At the GGA-PBEsol level, TaNb3As4P4 [No. 8] shows a mean distance from Nb to its 11 nearest neighbours of 2.791 Å and a mean distance from Ta to its 11 nearest neighbours of 2.782 Å.